Within PET-OMat-S (machine-learned potential), L21 VFe₂Al is found to have an enthalpy of formation of -0.43 eV/atom.
Within vdW-DF-cx, SrAu₂ZnGa (I4̄m2) is found to have an enthalpy of formation of -0.54 eV/atom.
CoIr7 (Fm-3m) was studied in GGA-PBEsol, where its enthalpy of formation equals 0.03 eV/atom.
Within GGA-PBEsol, TiPtZn (P4mm) is found to have an enthalpy of formation of -0.62 eV/atom.